Calculated properties

Within HSE06, the As 3d5/2 core level of chalcopyrite ZnSiAs2 (space group I-42d) is found to have a binding energy from the valence band top of 40.18 eV. The XPS O 1s signal of monoclinic WO3 (space group P2_1/c, No. 14) (reference: IrO2, in space group 136) was studied in r2SCAN, where its binding energy from the valence band top equals 528.17 eV, its binding energy shift equals -1.83 eV, its initial state part of the shift equals -2.98 eV and its screening part of the shift equals 1.15 eV. The XPS Cd 3d signal of CdCN2 (space group R-3m, No. 166) (reference: cadmium, in space group 194) was studied in r2SCAN, where its binding energy from the valence band top equals 404.18 eV, its binding energy shift equals -1.02 eV, its initial state part of the shift equals -2.72 eV and its screening part of the shift equals 1.70 eV. Within r2SCAN, the Si 2p core level of CdSiP2 (space group I-42d) (reference: silicon, in space group 227) is found to have a binding energy from the valence band top of 99.80 eV, a binding energy shift of 1.01 eV, an initial state part of the shift of 0.84 eV and a screening part of the shift of 0.17 eV. Within HSE06, the XPS Ga 2p3/2 signal of InGa7N8 (space group Cm, No. 8) is found to have a binding energy from the valence band top of 1112.44 eV. Within HSE06, the XPS Ge 3d5/2 signal of cubic pyrochlore Y2Ge2O7 is found to have a binding energy from the valence band top of 27.98 eV. Within r2SCAN, the XPS Cu 2p signal of CuBS2 (space group I-42d, No. 122) (reference: copper, in space group 225) is found to have a binding energy from the valence band top of 932.61 eV, a binding energy shift of -0.09 eV, an initial state part of the shift of -1.10 eV and a screening part of the shift of 1.01 eV. The Mg 2p3/2 core level of MgCrV(PO4)2F2 (space group P-1) was studied in r2SCAN+U, where its binding energy from the valence band top equals 51.33 eV. Within HSE06, the XPS As 3d5/2 signal of LaAs2 (space group Cc, No. 9) is found to have a binding energy from the valence band top of 39.76 eV. The XPS Ca 2p signal of Ca3IrO6 (space group R-3, No. 148) (reference: calcium, in space group 225) was studied in r2SCAN, where its binding energy from the valence band top equals 343.92 eV, its binding energy shift equals -2.28 eV, its initial state part of the shift equals -4.52 eV and its screening part of the shift equals 2.24 eV. Within HSE06, the XPS Ga 2p3/2 signal of chalcopyrite CuGaTe2 is found to have a binding energy from the valence band top of 1114.34 eV. The Sc 2p3/2 core level of YScO3 (space group Ibca) was studied in HSE06, where its binding energy from the valence band top equals 397.98 eV. Within r2SCAN, the XPS B 1s signal of Ga3BN4 (space group Cm, No. 8) (reference: ZrB2, in space group 191) is found to have a binding energy from the valence band top of 189.92 eV, a binding energy shift of 2.02 eV, an initial state part of the shift of 0.73 eV and a screening part of the shift of 1.28 eV. Within HSE06, the XPS Zn 2p3/2 signal of Zn2TiO4 (space group P4_322, No. 95) is found to have a binding energy from the valence band top of 1016.13 eV. Within r2SCAN, the XPS V 2p signal of α-Zn3V2O8 (reference: vanadium, in space group 229) is found to have a binding energy from the valence band top of 514.43 eV, a binding energy shift of 2.33 eV, an initial state part of the shift of 0.65 eV and a screening part of the shift of 1.68 eV. The Ag 3d core level of AgAlSi2O6 (space group C2/c) (reference: silver, in space group 225) was studied in r2SCAN, where its binding energy from the valence band top equals 367.39 eV, its binding energy shift equals -0.91 eV, its initial state part of the shift equals -3.11 eV and its screening part of the shift equals 2.20 eV.